Relaxed structures from a DFT study of these cases:
- Sb on Si's site with added H near the interface of nitrided SiO2 on the polar faces of 4H-SiC
- Sb on Si's site near the interface of nitrided SiO2 on the polar faces of 4H-SiC

They can include metastable forms and reference structures, such as a clean host or a free molecule. Learned potentials proposed many of the starting structures, and made any amorphous part.

A periodic cell (C83H4N13O62SbSi121), relaxed in r2SCAN:
284
Lattice="11.0972 0 0 -0.4268 11.089 0 -0.4669 -0.38 26.8402" pbc="T T T"
C 7.99 0.714 0.548
C 2.031 2.069 0.716
C 6.343 6.521 0.739
C 3.289 7.291 0.674
C 0.21 7.952 0.666
C 10.135 2.948 0.799
N 5.008 1.387 0.926
C 1.22 5.064 0.866
N 8.377 8.794 0.884
N 5.409 9.576 0.865
N 2.453 10.259 0.943
N 10.547 10.98 0.9
N 7.098 3.616 0.973
N 4.197 4.291 0.973
N 9.252 5.829 1.002
Si 7.107 10.018 1.248
Si 9.733 1.146 1.308
Si 5.029 7.859 1.264
Si 1.997 8.556 1.314
Si 10.05 9.295 1.286
Si 1.58 0.335 1.357
Si 6.684 1.912 1.35
Si 3.76 2.597 1.361
Si 0.768 3.339 1.427
Si 8.781 4.143 1.428
Si 5.845 4.786 1.43
Si 2.948 5.522 1.421
Si 8.051 7.082 1.392
Si 4.142 10.767 1.357
Si -0.155 6.256 1.453
C 9.687 1.144 3.217
C 6.713 1.867 3.244
C 4.996 7.779 3.189
C 1.995 8.503 3.221
C 10.129 9.246 3.207
C 7.133 10.037 3.182
C 4.145 10.743 3.248
C 1.58 0.388 3.251
C 3.715 2.601 3.261
C 0.748 3.342 3.297
C 8.834 4.097 3.299
C 5.859 4.838 3.301
C 2.886 5.571 3.293
C -0.116 6.295 3.309
C 7.983 7.063 3.273
Si 6.703 8.305 3.85
Si 8.841 10.497 3.841
Si 6.281 0.15 3.871
Si 3.289 0.879 3.889
Si 0.303 1.614 3.887
Si 8.409 2.364 3.889
Si 5.428 3.099 3.897
Si 2.455 3.838 3.913
Si 10.549 4.571 3.921
Si 7.56 5.336 3.92
Si 4.585 6.071 3.903
Si 1.593 6.792 3.9
Si 9.694 7.543 3.898
Si 3.714 9.013 3.852
Si 0.726 9.748 3.867
C 6.283 0.15 5.774
C 3.292 0.884 5.79
C 0.302 1.619 5.787
C 8.412 2.364 5.786
C 5.432 3.104 5.789
C 2.446 3.843 5.802
C 10.549 4.579 5.805
C 7.562 5.33 5.806
C 4.579 6.07 5.797
C 1.589 6.796 5.795
C 9.694 7.54 5.789
C 6.7 8.29 5.763
C 3.716 9.013 5.763
C 0.732 9.75 5.773
C 8.841 10.494 5.753
Si 1.584 0.386 6.404
Si 9.687 1.129 6.394
Si 6.706 1.873 6.413
Si 3.728 2.611 6.41
Si 0.733 3.349 6.413
Si 8.838 4.092 6.417
Si 5.856 4.833 6.421
Si 2.872 5.569 6.422
Si -0.122 6.309 6.417
Si 7.983 7.057 6.413
Si 4.999 7.793 6.408
Si 2.012 8.518 6.402
Si 10.118 9.263 6.394
Si 7.133 10.007 6.395
Si 4.152 10.741 6.396
C 1.587 0.39 8.315
C 9.683 1.132 8.283
C 6.702 1.881 8.307
C 3.731 2.619 8.294
C 0.73 3.355 8.299
C 8.839 4.096 8.3
C 5.856 4.831 8.312
C 2.869 5.565 8.312
C -0.124 6.312 8.305
C 7.985 7.052 8.308
C 4.998 7.788 8.301
C 2.011 8.516 8.296
C 10.117 9.263 8.285
C 7.131 10.005 8.291
C 4.156 10.744 8.293
Si -0.144 -0.104 8.894
Si 7.972 0.642 8.926
Si 4.994 1.387 8.942
Si 2.028 2.137 8.894
Si 10.11 2.86 8.916
Si 1.157 5.087 8.941
Si 9.27 5.816 8.947
Si 6.276 6.558 8.943
Si 3.295 7.286 8.943
Si 0.297 8.035 8.938
Si 8.411 8.777 8.931
Si 5.429 9.504 8.936
Si 2.458 10.232 8.9
Si 7.141 3.608 8.951
Si 4.155 4.34 8.952
C 10.843 -0.131 10.787
C 7.946 0.646 10.816
C 4.977 1.396 10.848
C 2.06 2.247 10.776
C 10.109 2.854 10.797
C 1.152 5.098 10.835
C 9.275 5.818 10.848
C 6.278 6.558 10.838
C 3.294 7.268 10.839
C 0.29 8.044 10.841
C 8.403 8.775 10.827
C 5.433 9.49 10.839
C 2.542 10.147 10.792
C 7.155 3.617 10.852
C 4.172 4.352 10.853
Si 9.632 1.153 11.436
Si 0.706 3.376 11.407
Si 7.983 7.053 11.45
Si 6.692 1.899 11.458
Si 3.737 2.67 11.525
Si 8.876 4.098 11.507
Si 5.877 4.844 11.492
Si 2.868 5.554 11.49
Si -0.125 6.314 11.509
Si 4.991 7.76 11.497
Si 2.009 8.468 11.471
Si 10.087 9.246 11.485
Si 7.122 10.003 11.457
Si 4.197 10.741 11.467
Sb 1.595 0.391 11.56
C 0.719 3.264 13.216
C 9.668 1.129 13.295
C 6.695 1.911 13.324
C 7.995 7.074 13.305
C 1.99 8.53 13.329
C 7.096 10.012 13.339
C 4.138 10.757 13.35
C 3.681 2.665 13.446
C 8.923 4.1 13.45
C 5.898 4.851 13.393
C 2.856 5.555 13.363
C -0.106 6.326 13.414
C 4.969 7.748 13.416
C 10.113 9.318 13.39
C 1.598 0.378 13.679
Si 3.691 9.022 13.933
Si 6.265 0.183 13.958
Si 0.23 1.645 14.012
Si 8.416 2.382 13.956
Si 5.439 3.153 14.027
Si 7.631 5.362 13.962
Si 1.623 6.794 14.041
Si 9.673 7.591 13.98
Si 6.694 8.275 13.983
Si 8.78 10.528 13.957
Si 3.36 0.93 14.082
Si 2.248 3.912 14.083
Si -0.333 4.55 14.084
Si 4.55 5.988 14.057
Si 0.718 9.684 14.139
H 0.093 1.684 15.478
H 6.699 8.287 15.46
O 3.489 9.045 15.541
O 8.415 2.174 15.586
C 0.994 4.351 15.598
O 7.776 5.545 15.573
O 8.558 10.72 15.589
N 6.318 0.414 15.697
O 3.665 0.989 15.69
O 4.534 5.656 15.687
N 1.763 6.857 15.75
N 9.477 7.77 15.675
N 5.417 3.111 15.781
N 0.749 9.395 15.853
H 0.718 3.407 16.076
Si 7.942 0.736 16.212
Si 5.098 1.476 16.332
Si 2.177 8.42 16.306
Si 8.876 6.355 16.474
O 10.128 5.384 16.739
Si -0.523 8.593 16.741
Si 4.991 4.495 16.755
Si 0.709 5.831 16.889
O 0.18 7.402 17.557
O 8.078 6.912 17.742
O 7.921 0.823 17.789
O 3.888 3.891 17.824
O 6.068 5.18 17.754
O 2.722 8.411 17.805
O 4.935 1.511 17.941
O 9.916 9.477 17.924
O 1.165 5.438 18.499
Si 6.798 6.378 18.555
Si 3.958 2.553 18.75
O 5.812 7.643 18.77
O 0.18 0.608 18.892
O 2.482 1.917 18.913
Si 7.604 0.294 19.279
Si 2.429 8.803 19.327
O 5.942 10.325 19.32
Si 10.004 10.349 19.265
O 1.962 10.354 19.299
Si 1.668 0.692 19.545
O 8.507 10.622 19.735
Si 0.672 6.258 19.84
Si 5.439 8.84 19.793
O 7.417 5.803 19.924
O 10.124 6.134 20.006
O 1.377 7.747 19.957
O 3.856 8.805 20.091
O 7.453 1.636 20.16
O 4.564 2.756 20.226
O -0.399 9.765 20.645
Si 8.806 5.48 20.694
O 8.905 3.849 20.817
O 1.445 0.824 21.162
O 6.179 8.479 21.177
Si 7.918 2.669 21.326
O 1.165 5.633 21.298
Si 5.114 2.567 21.729
O 6.533 3.339 21.86
Si 0.22 10.667 21.859
O 5.434 1.026 22.154
O 8.597 6.09 22.177
O 7.633 10.417 22.178
O 8.65 1.84 22.519
Si 6.631 9.206 22.526
O 10.552 0.083 22.808
O 3.998 3.071 22.765
O 1.27 9.9 22.828
Si 1.294 5.773 22.895
Si 8.989 0.336 23.02
O 5.372 9.809 23.336
Si 7.756 6.573 23.447
O 2.346 6.907 23.395
O 7.381 8.131 23.422
O 1.847 4.37 23.468
Si 5.295 0.231 23.558
O 6.41 5.687 23.644
O -0.076 6.113 23.692
O 3.738 0.201 23.911
Si 3.179 3.662 24.01
Si 2.047 10.34 24.182
O 8.626 0.023 24.588
O 4.585 7.302 24.662
O 6.141 0.909 24.788
O 4.199 4.676 24.756
Si 5.304 5.853 24.8
O 8.655 6.492 24.772
Si 2.983 7.491 24.753
O 2.561 9.023 24.942
O 2.627 2.555 25.06
Si 10.156 6.044 25.054
O 1.524 0.123 25.152
O -0.06 2.136 25.21
O 8.273 2.389 25.355
Si 7.603 0.888 25.514
O 10.026 4.468 25.462
Si 1.425 1.653 25.677
Si 9.745 2.917 25.817
O 2.535 6.672 26.101
O -0.285 7.149 26.095
O 6.128 5.862 26.19
H 0.801 4.685 26.616

A periodic cell (C83H4N13O62SbSi121, charge +1, net moment 1 μB), relaxed in r2SCAN:
284
Lattice="11.0972 0 0 -0.4268 11.089 0 -0.4669 -0.38 26.8402" pbc="T T T"
C 7.986 0.702 0.54
C 2.025 2.058 0.715
C 3.284 7.288 0.693
C 0.207 7.947 0.687
C 10.129 2.939 0.796
C 6.342 6.514 0.753
N 5.004 1.377 0.924
C 1.215 5.056 0.865
N 8.375 8.785 0.888
N 5.405 9.566 0.866
N 2.447 10.249 0.944
N 10.543 10.97 0.901
N 7.094 3.608 0.973
N 4.193 4.283 0.976
N 9.25 5.822 1.008
Si 7.104 10.008 1.245
Si 9.728 1.136 1.303
Si 6.681 1.902 1.344
Si 5.027 7.851 1.271
Si 1.992 8.55 1.329
Si 10.046 9.287 1.293
Si 1.575 0.324 1.357
Si 3.755 2.587 1.358
Si 0.763 3.33 1.424
Si 8.777 4.134 1.427
Si 5.842 4.776 1.433
Si 2.944 5.513 1.423
Si 8.049 7.074 1.4
Si 4.137 10.758 1.355
Si -0.158 6.247 1.462
C 9.684 1.134 3.215
C 6.709 1.856 3.24
C 4.993 7.769 3.193
C 1.99 8.496 3.231
C 10.125 9.238 3.215
C 7.13 10.027 3.181
C 4.14 10.733 3.247
C 1.576 0.379 3.252
C 3.71 2.59 3.261
C 0.744 3.332 3.297
C 8.831 4.086 3.299
C 5.855 4.826 3.305
C 2.881 5.561 3.295
C -0.12 6.284 3.317
C 7.981 7.053 3.279
Si 6.7 8.295 3.848
Si 8.837 10.489 3.839
Si 6.277 0.139 3.865
Si 3.284 0.869 3.887
Si 0.299 1.604 3.885
Si 8.406 2.353 3.883
Si 5.423 3.087 3.893
Si 2.451 3.827 3.912
Si 10.546 4.559 3.921
Si 7.558 5.324 3.919
Si 4.58 6.06 3.901
Si 1.59 6.782 3.902
Si 9.691 7.533 3.9
Si 3.711 9.003 3.851
Si 0.722 9.741 3.87
C 6.278 0.136 5.769
C 3.288 0.872 5.791
C 0.3 1.609 5.79
C 8.409 2.352 5.782
C 5.425 3.091 5.788
C 2.442 3.831 5.804
C 10.547 4.566 5.808
C 7.56 5.316 5.807
C 4.574 6.058 5.796
C 1.586 6.784 5.798
C 9.692 7.529 5.793
C 6.696 8.278 5.761
C 3.713 9 5.761
C 0.728 9.742 5.779
C 8.837 10.485 5.754
Si 1.583 0.378 6.405
Si 9.685 1.12 6.392
Si 6.703 1.858 6.399
Si 3.722 2.598 6.409
Si 0.731 3.338 6.411
Si 8.837 4.076 6.414
Si 5.85 4.82 6.41
Si 2.867 5.557 6.42
Si -0.123 6.296 6.415
Si 7.979 7.045 6.404
Si 4.996 7.78 6.4
Si 2.01 8.508 6.397
Si 10.114 9.254 6.389
Si 7.129 9.995 6.386
Si 4.147 10.726 6.387
C 1.587 0.381 8.328
C 9.684 1.124 8.288
C 6.698 1.863 8.291
C 3.723 2.603 8.303
C 0.729 3.345 8.304
C 8.839 4.077 8.305
C 5.849 4.819 8.301
C 2.863 5.552 8.317
C -0.125 6.298 8.31
C 7.98 7.04 8.301
C 4.995 7.774 8.296
C 2.008 8.504 8.293
C 10.113 9.252 8.281
C 7.129 9.991 8.286
C 4.15 10.724 8.286
Si -0.146 -0.117 8.887
Si 7.97 0.628 8.911
Si 4.995 1.362 8.921
Si 2.017 2.132 8.908
Si 10.122 2.849 8.925
Si 7.128 3.589 8.923
Si 4.152 4.328 8.945
Si 1.154 5.07 8.947
Si 9.263 5.806 8.93
Si 6.272 6.543 8.929
Si 3.292 7.275 8.935
Si 0.296 8.027 8.924
Si 8.407 8.764 8.919
Si 5.426 9.489 8.924
Si 2.455 10.214 8.9
C 10.841 -0.144 10.781
C 7.949 0.63 10.804
C 4.982 1.357 10.817
C 2.044 2.252 10.814
C 10.134 2.847 10.829
C 7.132 3.592 10.816
C 9.265 5.807 10.83
C 6.274 6.542 10.829
C 3.294 7.258 10.835
C 0.286 8.043 10.826
C 8.399 8.76 10.821
C 5.432 9.472 10.83
C 2.538 10.119 10.804
C 4.167 4.339 10.852
C 1.151 5.092 10.861
Si 9.632 1.136 11.421
Si 6.686 1.873 11.43
Si 8.843 4.075 11.438
Si 7.975 7.039 11.435
Si 7.117 9.988 11.442
Sb 1.594 0.373 11.549
Si 3.761 2.632 11.48
Si 0.718 3.398 11.498
Si 5.874 4.827 11.472
Si 2.872 5.555 11.488
Si -0.134 6.325 11.467
Si 4.992 7.747 11.482
Si 2.001 8.435 11.483
Si 10.08 9.236 11.468
Si 4.196 10.713 11.462
C 9.655 1.094 13.278
C 6.694 1.877 13.301
C 8.847 4.06 13.341
C 7.982 7.059 13.304
C 7.084 9.989 13.329
C 3.741 2.585 13.358
C 0.71 3.201 13.378
C 5.897 4.834 13.386
C 2.875 5.561 13.368
C -0.145 6.348 13.361
C 4.972 7.733 13.404
C 1.971 8.455 13.368
C 10.104 9.312 13.382
C 4.132 10.709 13.358
C 1.608 0.334 13.666
Si 8.403 2.345 13.914
Si 10.546 4.626 13.903
Si 7.625 5.342 13.938
Si 3.68 8.972 13.936
Si 8.757 10.509 13.937
Si 6.257 0.158 13.954
Si 0.202 1.522 14.038
Si 5.459 3.124 14.002
Si 4.575 5.991 14.049
Si 9.651 7.601 13.958
Si 6.684 8.262 13.974
Si 3.371 0.892 14.067
Si 2.508 3.873 14.059
Si 1.565 6.694 14.091
Si 0.718 9.651 14.12
C 0.847 4.019 14.905
H 0.055 1.496 15.505
O 8.425 2.174 15.549
O 7.943 5.45 15.547
H 6.698 8.264 15.454
O 3.48 8.931 15.556
O 8.543 10.71 15.57
N 6.318 0.418 15.692
O 3.672 0.989 15.676
H 0.633 3.335 15.72
O 4.584 5.713 15.689
N 9.514 7.76 15.672
N 5.423 3.119 15.758
N 0.74 9.391 15.847
N 1.626 6.778 15.868
Si 7.942 0.745 16.2
Si 5.101 1.49 16.324
Si 2.144 8.405 16.321
Si 8.977 6.315 16.454
Si 5.017 4.515 16.733
Si -0.625 8.757 16.727
O 10.334 5.436 16.77
Si 0.61 6.236 17.204
O 6.123 5.186 17.719
O 8.201 6.807 17.75
O 0.036 7.672 17.743
O 7.935 0.872 17.773
O 3.917 3.936 17.815
O 2.619 8.38 17.839
O 9.755 9.686 17.834
O 4.956 1.548 17.935
Si 6.865 6.367 18.537
O 1.175 5.645 18.623
O 5.938 7.685 18.695
O 0.285 0.651 18.815
Si 4.005 2.606 18.76
O 2.532 1.975 18.936
Si 10.013 10.475 19.224
Si 7.624 0.394 19.284
O 2.069 10.408 19.334
O 6.03 10.35 19.318
Si 2.475 8.845 19.371
Si 1.732 0.733 19.551
O 9.007 -0.233 19.794
Si 5.536 8.85 19.752
O 7.441 5.824 19.936
Si 0.689 6.368 20.041
O 3.948 8.794 20.018
O 7.408 1.746 20.134
O 10.148 6.217 20.117
O 1.436 7.83 20.103
O 4.611 2.837 20.228
O -0.372 9.811 20.557
Si 8.808 5.526 20.755
O 8.926 3.898 20.86
O 6.245 8.455 21.141
O 1.44 0.857 21.152
Si 7.916 2.719 21.342
O 1.197 5.642 21.4
Si 5.123 2.63 21.747
Si 0.219 10.679 21.823
O 6.545 3.396 21.903
O 5.432 1.083 22.146
O 8.574 6.142 22.221
O 7.605 10.431 22.158
O 8.647 1.845 22.497
Si 6.614 9.212 22.505
O 10.535 0.067 22.76
O 3.983 3.129 22.761
O 1.265 9.908 22.793
Si 8.978 0.338 22.996
Si 1.297 5.78 23.004
O 5.311 9.815 23.24
O 2.356 6.919 23.442
Si 5.279 0.243 23.523
Si 7.728 6.614 23.492
O 7.34 8.169 23.457
O 1.827 4.373 23.567
O 6.392 5.712 23.662
O -0.097 6.136 23.732
O 3.719 0.228 23.865
Si 3.185 3.666 24.048
Si 2.037 10.359 24.153
O 8.632 0.019 24.565
O 4.591 7.322 24.714
O 6.142 0.87 24.767
O 4.199 4.685 24.791
Si 5.298 5.864 24.831
O 8.632 6.532 24.811
Si 2.992 7.525 24.79
O 2.572 9.06 24.93
O 1.506 0.13 25.123
O 2.654 2.533 25.077
Si 10.125 6.053 25.09
O -0.053 2.159 25.206
O 8.268 2.373 25.348
Si 7.603 0.869 25.501
O 9.986 4.471 25.462
Si 1.424 1.651 25.675
Si 9.735 2.913 25.814
O 2.516 6.704 26.119
O -0.292 7.146 26.119
O 6.14 5.856 26.207
H 0.791 4.68 26.615

A periodic cell (C83H4N13O62SbSi121, charge -2), relaxed in r2SCAN:
284
Lattice="11.0972 0 0 -0.4268 11.089 0 -0.4669 -0.38 26.8402" pbc="T T T"
C 7.982 0.709 0.545
C 2.018 2.069 0.713
C 6.33 6.522 0.739
C 3.274 7.292 0.679
C 0.196 7.952 0.671
C 10.121 2.946 0.797
N 4.992 1.387 0.92
C 1.204 5.064 0.865
N 8.361 8.793 0.882
N 5.392 9.576 0.862
N 2.435 10.259 0.94
N 10.532 10.979 0.897
N 7.082 3.616 0.965
N 4.179 4.292 0.97
N 9.236 5.829 0.999
Si 9.719 1.143 1.316
Si 6.669 1.911 1.348
Si 5.013 7.86 1.27
Si 1.98 8.557 1.323
Si 10.034 9.294 1.294
Si 7.092 10.016 1.255
Si 1.564 0.335 1.363
Si 3.744 2.597 1.366
Si 0.753 3.34 1.431
Si 8.765 4.143 1.43
Si 5.829 4.786 1.431
Si 2.931 5.523 1.427
Si 8.035 7.082 1.4
Si 4.124 10.768 1.361
Si -0.173 6.256 1.46
C 1.56 0.39 3.25
C 9.668 1.145 3.215
C 6.693 1.867 3.237
C 4.975 7.781 3.187
C 1.974 8.506 3.221
C 10.109 9.248 3.207
C 7.112 10.038 3.179
C 4.123 10.745 3.245
C 3.693 2.602 3.258
C 0.728 3.343 3.295
C 8.814 4.097 3.294
C 5.838 4.84 3.296
C 2.864 5.573 3.291
C -0.137 6.296 3.31
C 7.963 7.065 3.272
Si 8.82 10.499 3.849
Si 6.258 0.15 3.876
Si 3.267 0.88 3.898
Si 0.282 1.616 3.897
Si 8.389 2.364 3.893
Si 5.405 3.1 3.9
Si 2.434 3.84 3.921
Si 10.528 4.572 3.928
Si 7.539 5.336 3.924
Si 4.562 6.073 3.907
Si 1.572 6.795 3.909
Si 9.673 7.546 3.907
Si 6.681 8.306 3.856
Si 3.692 9.015 3.86
Si 0.705 9.751 3.878
C 6.253 0.149 5.768
C 3.264 0.886 5.79
C 0.276 1.622 5.786
C 8.386 2.364 5.78
C 5.402 3.106 5.782
C 2.42 3.847 5.799
C 10.525 4.581 5.802
C 7.536 5.333 5.8
C 4.551 6.075 5.79
C 1.564 6.801 5.793
C 9.668 7.545 5.789
C 6.672 8.292 5.756
C 3.689 9.016 5.761
C 0.705 9.755 5.774
C 8.813 10.496 5.751
Si 1.557 0.391 6.425
Si 9.662 1.131 6.409
Si 6.676 1.872 6.412
Si 3.697 2.614 6.425
Si 0.709 3.352 6.428
Si 8.813 4.093 6.423
Si 5.825 4.838 6.422
Si 2.845 5.573 6.433
Si -0.147 6.312 6.427
Si 7.955 7.061 6.418
Si 4.971 7.796 6.416
Si 1.985 8.524 6.419
Si 10.092 9.27 6.41
Si 7.104 10.008 6.402
Si 4.12 10.742 6.41
C 1.554 0.396 8.318
C 9.654 1.134 8.285
C 6.662 1.877 8.285
C 3.692 2.621 8.297
C 0.704 3.358 8.298
C 8.806 4.096 8.292
C 5.817 4.839 8.295
C 2.839 5.571 8.309
C -0.153 6.318 8.299
C 7.952 7.06 8.298
C 4.966 7.792 8.298
C 1.98 8.525 8.299
C 10.086 9.273 8.288
C 7.098 10.005 8.284
C 4.117 10.745 8.294
Si 10.932 -0.096 8.929
Si 7.936 0.645 8.922
Si 4.954 1.386 8.949
Si 1.988 2.134 8.939
Si 10.091 2.864 8.93
Si 7.092 3.604 8.927
Si 9.238 5.824 8.94
Si 6.245 6.561 8.946
Si 0.266 8.043 8.95
Si 8.382 8.784 8.942
Si 5.392 9.51 8.947
Si 2.415 10.243 8.945
Si 4.119 4.342 8.962
Si 1.127 5.089 8.959
Si 3.26 7.293 8.957
C 10.817 -0.117 10.809
C 7.896 0.647 10.792
C 4.931 1.39 10.836
C 2.012 2.249 10.804
C 10.083 2.861 10.793
C 7.084 3.607 10.793
C 1.123 5.107 10.83
C 9.235 5.827 10.818
C 6.248 6.561 10.834
C 3.26 7.277 10.841
C 0.253 8.056 10.833
C 8.373 8.781 10.831
C 5.395 9.495 10.838
C 2.475 10.175 10.814
C 4.134 4.354 10.852
Si 9.583 1.161 11.42
Si 6.638 1.895 11.44
Si 8.802 4.089 11.419
Si 3.69 2.662 11.534
Si 0.676 3.391 11.516
Si 5.839 4.841 11.486
Si 2.834 5.559 11.503
Si -0.157 6.318 11.497
Si 7.956 7.057 11.455
Si 4.959 7.766 11.499
Si 1.968 8.487 11.486
Si 10.062 9.262 11.508
Si 7.086 10.009 11.463
Si 4.138 10.74 11.483
Sb 1.522 0.442 11.732
C 9.531 1.123 13.247
C 6.634 1.904 13.299
C 0.74 3.415 13.288
C 8.776 4.082 13.26
C 7.971 7.079 13.318
C 1.952 8.49 13.343
C 7.077 10.009 13.341
C 3.658 2.649 13.435
C 5.867 4.854 13.393
C 2.867 5.566 13.37
C -0.166 6.353 13.377
C 4.957 7.755 13.409
C 10.09 9.33 13.416
C 4.127 10.746 13.362
H 10.53 1.394 13.624
C 1.626 0.326 13.766
Si 6.235 0.174 13.947
Si 8.352 2.392 13.904
Si 10.505 4.544 13.877
Si 7.615 5.348 13.93
Si 3.656 9.012 13.92
Si 5.394 3.143 14.001
Si 1.582 6.759 14.015
Si 9.667 7.601 13.983
Si 6.672 8.282 13.977
Si 8.761 10.546 13.952
Si 3.299 0.91 14.104
Si 2.3 3.909 14.107
Si 4.537 6.007 14.052
Si 0.714 9.717 14.174
Si 0.191 2.965 15.338
O 8.289 2.223 15.541
O 7.966 5.411 15.534
H 6.693 8.278 15.458
O 3.479 8.982 15.534
O 8.545 10.746 15.587
N 6.306 0.403 15.695
O 3.667 0.985 15.713
O 4.587 5.699 15.697
N 1.735 6.795 15.736
N 9.576 7.654 15.699
N 5.391 3.115 15.766
C 1.667 4.059 15.929
N 0.758 9.346 15.896
Si 7.928 0.77 16.177
Si 5.098 1.475 16.316
Si 2.166 8.361 16.296
Si 9.083 6.184 16.45
H 2.235 3.428 16.608
Si 5.027 4.506 16.734
O 10.369 5.274 16.802
Si -0.468 8.494 16.788
Si 0.925 5.671 16.911
O 6.152 5.175 17.702
O 0.274 7.36 17.661
O 7.948 0.878 17.765
O 8.291 6.698 17.75
O 2.77 8.358 17.787
O 4.992 1.517 17.942
O 4.005 3.929 17.906
O 9.887 9.388 17.941
Si 6.934 6.328 18.5
O 1.318 5.407 18.57
O 6.035 7.671 18.678
O 0.322 0.513 18.809
Si 4.042 2.56 18.766
O 2.568 1.914 18.942
Si 7.681 0.343 19.249
Si 10.069 10.322 19.22
Si 2.545 8.771 19.306
O 6.058 10.328 19.316
O 2.13 10.339 19.355
Si 1.771 0.653 19.521
Si 5.585 8.817 19.723
O 8.618 10.746 19.733
Si 0.732 6.299 19.813
O 7.454 5.776 19.931
O 10.178 6.149 20.012
O 1.493 7.759 20.005
O 4.005 8.728 20.014
O 7.487 1.666 20.162
O 4.634 2.756 20.254
O -0.355 9.733 20.619
Si 8.859 5.491 20.686
O 8.965 3.86 20.846
O 1.467 0.805 21.132
O 6.294 8.447 21.13
Si 7.971 2.678 21.334
O 1.178 5.658 21.303
Si 5.171 2.569 21.75
Si 0.251 10.644 21.824
O 6.591 3.335 21.906
O 5.476 1.022 22.156
O 8.624 6.106 22.172
O 7.657 10.426 22.169
O 8.706 1.838 22.52
Si 6.67 9.197 22.486
O 10.586 0.052 22.789
O 4.05 3.061 22.793
O 1.298 9.892 22.815
Si 1.309 5.778 22.888
Si 9.029 0.329 23.011
O 5.377 9.778 23.265
Si 7.773 6.583 23.435
O 2.355 6.914 23.405
O 7.408 8.146 23.424
Si 5.32 0.199 23.535
O 1.879 4.373 23.45
O 6.415 5.713 23.637
O -0.056 6.097 23.709
O 3.765 0.185 23.899
Si 3.202 3.665 24.01
Si 2.06 10.342 24.17
O 8.665 0.017 24.583
O 4.587 7.316 24.675
O 6.166 0.849 24.778
O 4.212 4.689 24.76
Si 5.314 5.869 24.8
O 8.662 6.489 24.766
Si 2.983 7.498 24.763
O 2.562 9.03 24.95
O 1.538 0.136 25.131
O 2.631 2.564 25.059
Si 10.159 6.037 25.058
O -0.06 2.138 25.207
O 8.27 2.374 25.348
Si 7.622 0.862 25.51
O 10.012 4.46 25.46
Si 1.428 1.659 25.674
Si 9.738 2.909 25.818
O 2.527 6.675 26.102
O -0.293 7.146 26.099
O 6.136 5.874 26.19
H 0.785 4.686 26.616
